[DD-PBE0] Ca2SSe (R-3m), +1.5% uniaxial strain along [0001], other dimensions held: calculated direct gap Eg,dir = 4.221 eV
[vdW-DF-cx] Hf₂CuSb₃ (P-4m2, no. 115): calculated bandgap energy = 0.00 eV
[PET-MAD-S 1.6 (machine-learned potential)] InCuAg (I4mm, no. 107) (remark: without LO-TO splitting): highest phonon wavenumber at q = 0 (without LO–TO splitting) = 163 1/cm
[HSE06] Zn₂MgTe₃ (C222₁, no. 20), same cell size and shape as CdZn₂Te₃: calculated direct gap Eg,dir = 2.410 eV
[HSE06] SnTi₂CaSrO₈ (Cm, no. 8): a = 11.52 Å, b = 6.125 Å, cell length c = 5.273 Å, crystallographic density Dx = 4.495 g/cc, mean distance to the closest neighbouring atom = 2.014 Å, conventional unit-cell parameter β = 111.0 deg
[PBEsol] GaTi₂N (R3m, no. 160): ΔEf = -1.32 eV per atom
[r2SCAN] GaFe₅ (Cmmm, no. 65), -1.6% equibiaxial strain in (001): a = 3.917 Å, b = 11.71 Å, cell length c = 3.141 Å, crystallographic density Dx = 8.043 g/cc, mean distance to the closest neighbouring atom = 2.489 Å, shortest Ga–X distance (X in the first shell) = 2.510 Å
[PBEsol] VGdO₄ (P4/nbm, no. 125), uniaxially strained by -3% along [110]: average transverse strain = 0.944 %
[r2SCAN] SrBaKO₆I (R3, no. 146): ΔEf = -1.84 eV per atom
[r2SCAN] Ru₅Ti (P-62m, no. 189): calculated bandgap energy = 0.00 eV
[r2SCAN] CdCa₂SO₆ (R-3, no. 148): frequency of the lowest Γ-point optical mode (negative values denote imaginary frequencies) = 133.7 1/cm, average electronic part of the relative permittivity = 3.924, orientationally averaged refractive index in the long-wavelength limit = 1.981, refractive index difference ne − no = -0.043
[optB88-vdW] RhLaAsF (P4/nmm, no. 129): D(E) averaged from about 0.2 eV below to about 0.2 eV above EF = 0.492 states/eV per atom